DFT results

reaction Ru(PhEt)(chd)* → Ru(cyclo[CH2CHCHCHCHCH])(PhEt)* + H* on Ru(10-15), PhEt: ethylbenzene, chd: 1,3-cyclohexadiene
functional: rev-vdW-DF2
remark: this method puts whole depositions too far uphill; a bond is so stretched that an adsorbate may be little more than its pieces
reaction energy (each species adsorbed separately): -0.44 eV